Computed values

With r2SCAN+rVV10, we obtain for Ba2TlSn4Bi (space group R-3m) a V/N of 33.5 Å3/atom.

With r2SCAN+rVV10, we obtain for BaRhH2 (space group P3121, no. 152) a V/N of 14.7 Å3/atom.